Calculated properties

- β1-NiZn, (110)-oriented surface, 9.6 Å thick film: DFT-PBE average nearest-neighbor distance 2.489 Å, slab thickness between the outermost nuclei 7.888 Å, shortest interatomic contact 2.440 Å
- CdSnAs$_{2}$ (cadmium tin arsenide) [No. 166], (11$\bar{2}$0)-oriented surface, 6.0 Å thick film: DFT-PBEsol surface energy 0.72 J/m²
- Ga$_{3}$Te$_{4}$ (gallium telluride) [No. 141], $\mathrm{Ge_{Ga}}$ (6-fold site), 1 out of 12: DFT-PBEsol a-axis lattice constant 8.260 Å, c 11.61 Å, mean dopant–neighbour distance over the 6 closest atoms 2.891 Å, relative change in volume per atom 0.465 %
- cuprite (Cu$_{2}$O): MS2 (remark: doubtful: it includes the strain energy of another functional's geometry) enthalpy of formation -0.28 eV per atom; vs observed: formation enthalpy -0.5825 eV/atom (cubic)
- ordered W$_{0.5}$Mo$_{0.5}$O$_{3}$ [No. 99]: PBE0 computed largest E$_{g}$ near the Fermi energy 1.850 eV, computed highest occupied to lowest unoccupied eigenvalue gap 1.850 eV
- InGa$_{2}$Al$_{3}$N$_{6}$ (indium gallium aluminum nitride) [No. 156], $\mathrm{Pb_{Al}}$ (site 1 of 3), 1 out of 9: DFT-PBEsol substitutional energy 5.63 eV
- B27 TiSi, (010)-oriented surface, 9.1 Å thick film: DFT-r2SCAN surface energy 2.00 J/m²
- FeTi$_{2}$S$_{4}$ (iron titanium sulfide) [No. 12]: DFT-PBEsol enthalpy of formation -1.27 eV per atom
- Rb$_{2}$CdI$_{3}$Cl [No. 71]: DFT-PBEsol (remark: doubtful) hole effective mass m$_{h}$* harmonically averaged over directions 1.285 m₀
- ordered SnS$_{1.25}$Se$_{0.75}$ [No. 160], $\mathrm{V_{Sn}}^{0}$ (next to 3 S and 3 Se), 24-atom supercell, referenced to the pure elements: DFT (LDA) (remark: doubtful) defect formation enthalpy ΔH$_{f}$ 5.04 eV
- TaVO$_{5}$ (tantalum vanadium oxide) [No. 11]: DFT-r2SCAN a-axis lattice constant 3.930 Å, b-axis lattice constant 3.714 Å, c 12.36 Å, crystallographic density D$_{x}$ 5.741 g/cm3, average nearest-neighbor distance 1.784 Å, β (conventional cell) 90.14 deg
- intermetallic LiZn$_{3}$ [No. 194], (0001)-oriented surface, 4.3 Å thick film: PBEsol+D3(BJ) (remark: doubtful: it includes the strain energy of another functional's geometry) surface energy 1.36 J/m²
- intermetallic PtHg$_{4}$ [No. 229]: DFT-PBEsol mean density of states in a window of roughly ±0.4 eV centred on E$_{F}$ 0.197 states/eV per atom
- CdMnS$_{2}$ (cadmium manganese sulfide) [No. 160], (11$\bar{2}$0)-oriented surface, 4.1 Å thick film: DFT-PBE (remark: not the ground state) magnetic moment per atom 1.25 μB per atom
- Mg3CdZn2O6 [P3m1], neutral Zn vacancy (site 2 of 2), 36-atom cell: DFT-PBE average outward displacement of the defect's nearest neighbors 0.376 Å, maximum host-atom displacement Δr$_{max}$ 0.411 Å
- RbAuC$_{2}$N$_{2}$ [No. 148]: HSE06@PBE computed VBM–CBM gap 4.25 eV
- NbSiC$_{2}$ [No. 160], (11$\bar{2}$0)-oriented surface, 9.6 Å thick film: DFT-PBEsol DOS at the Fermi level 0.291 states/eV per atom
- B20 CoGe [P213]: DFT (LDA) enthalpy of formation -0.23 eV per atom
- rhombohedral BiFeO3 [R3c], Mn substituting for Fe, 1 in 6: DFT-PBEsol (remark: doubtful) substitutional energy -0.93 eV
- rock-salt GeC, (001)-oriented surface, 10.8 Å thick film: DFT-r2SCAN computed VBM–CBM gap 0.00 eV
- CsCl-type CoTi: DFT-PBE mean density of states in a window of roughly ±0.2 eV centred on E$_{F}$ 0.903 states/eV per atom, mean magnitude of the group velocity on the Fermi surface 3.387 10⁵ m/s, electron spin polarization in an energy window around E$_{F}$ 40.24 %, largest local magnetic moment (spin contribution) 0.966 μB
- intermetallic PdCd$_{3}$ [No. 221], $\mathrm{Co_{Pd}}$, 1 out of 8: MACE-MPA-0 (machine-learned potential) substitutional energy 1.88 eV
- CdHgSeTe [P3m1], (11-20) surface, 9.1 Å film: PBE0+D4 computed direct band gap 2.372 eV
- NbVO5 [Cm], (010) surface, 9.3 Å film: SCAN valence band maximum below the vacuum level 7.11 eV
- ordered Zr$_{0.5}$Ti$_{0.5}$Si [No. 11], (010)-oriented surface, 5.5 Å thick film: DFT (LDA) vacuum work function 4.14 eV
- ordered Sb$_{0.5}$As$_{1.5}$In [No. 187], $\mathrm{In_{Sb}}^{0}$, cell size N$_{atoms}$ = 24: RPBE mean density of states in a window of roughly ±0.4 eV centred on E$_{F}$ 0.376 states/eV per atom
- intermetallic FePd [No. 166], (11$\bar{2}$0)-oriented surface, 9.3 Å thick film: DFT-PBEsol average nearest-neighbor distance 2.543 Å, slab thickness between the outermost nuclei 8.018 Å, shortest interatomic contact 2.419 Å
- Ta$_{6}$C$_{5}$Si [No. 12]: r2SCAN+D3(BJ)-ATM mean density of states in a window of roughly ±0.4 eV centred on E$_{F}$ 0.344 states/eV per atom
- SbPO$_{4}$ [No. 11]: PBE+D3(BJ) enthalpy of formation -1.95 eV per atom
- LaNi$_{2}$Ge$_{2}$ (lanthanum nickel germanide) [No. 139], $\mathrm{Pt_{Ni}}$, 1 out of 10: DFT-PBEsol substitutional energy -0.48 eV
- SnSi2 [Imm2], (010) surface, 6.2 Å film, hydrogen-capped: WC conduction band minimum below the vacuum level 3.73 eV
- Pb5S3Se2 [R-3m], (11-20) surface, 6.3 Å film: DFT-PBEsol surface energy 0.61 J/m²